When a near-interface interstitial H atom in the Al₂O₃-on-Al₀.₂₅Ga₀.₇₅N(0001) stack (a-Al₂O₃ on Ga-face Al₀.₂₅Ga₀.₇₅N(0001), interface 1, 3.8 Å into the a-Al₂O₃, 1 O neighbours for q = +1, 2 Al for q = -1) is calculated with HISS (remark: one site in one model; its depth differs with its charge; the same calculation in HSE06 missed its lab check), the transition level above valence band of Al0.25Ga0.75N (+1/-1) is 3.47 eV.
When an N vacancy near the interface of Si₃N₄ deposited on the polar faces of Al₀.₂₅Ga₀.₇₅N (Al₀.₂₅Ga₀.₇₅N side of interface 2, the N-face (0001̄) of Al₀.₂₅Ga₀.₇₅N facing Si₃N₄, 0.8 Å in, 3 Ga and 1 Si neighbours) is calculated with DFT-HSE06 (remark: one site in one model; a metastable level; this method missed its lab check), the transition level above valence band of Al0.25Ga0.75N (+3/+2) is 1.00 eV, the transition level below conduction band of Al0.25Ga0.75N (+3/+2) is 2.72 eV, the transition level above valence band of amorphous Si3N4 (+3/+2) is 0.52 eV, the transition level below conduction band of amorphous Si3N4 (+3/+2) is 3.93 eV, the transition level above valence band of Al0.25Ga0.75N (+2/+1) is 0.49 eV and the transition level below conduction band of Al0.25Ga0.75N (+2/+1) is 3.24 eV.